Calculated properties

According to r2SCAN, Dy3GaTe2 in C2/m has a density of 7.96 g/cm³, an energy above competing phases of 13 meV/atom and a states at Fermi level of 0.22 per eV per atom.